Computed values

compound  space group  case  method  result
Ir₂Pd₃  Immm  +3.6% shear, axes [001] and [100]  GGA-PBEsol  mean density of states in a window of roughly ±0.2 eV centred on E_F 1.338 states/eV per atom; energy relative to the unstrained structure 4.714 meV/atom; stress in shear 2.923 GPa
VNi₂Pb  Fm3̄m  -  GGA-PBE  atomic volume 14.7 Å3/atom
Mg3Sb  Pm-3m  -  DFT-LDA  B_0 47 GPa
InGa₂As₂Sb  P3m1  under biaxial strain of +4.5% in the (0001) plane, other dimensions fixed  MACE-MPA-0 (machine-learned potential)  energy relative to the unstrained structure 38.86 meV/atom; average in-plane normal stress (+ tensile, − compressive) 4.540 GPa